Computed values

At the one-shot HSE06 on r²SCAN+rVV10 orbitals and geometries level, a t-HfO2 (112) slab in vacuum (P42/nmc, 8 cation layers) (indexed with a = 3.6 Å, b = 3.6 Å, c = 5.2 Å, 1 × (O → NH) per 36 Å² on each surface) (remark: not checked against measurements) shows a bulk energy of the parent phase with respect to monoclinic P21/c bulk of 155.5 meV per cation. At the PBEsol on r²SCAN+rVV10 geometries level, a free-standing (100) film of 2 cation layers cut from polar orthorhombic (Pca21) ZrO2 (polar axis c, bare) (remark: not checked against measurements) shows a bulk energy of the parent phase with respect to monoclinic P21/c bulk of 52.3 meV per cation. According to r²SCAN on r²SCAN+rVV10 geometries, a free-standing (100) film of 7 cation layers cut from tetragonal (P42/nmc) Hf0.5Zr0.5O2 (indexed on a 3.6 × 3.6 × 5.2 Å cell, Hf and Zr in alternate planes, bare) (remark: not checked against measurements) has a bulk energy of the parent phase with respect to monoclinic P21/c bulk of 113.7 meV per cation.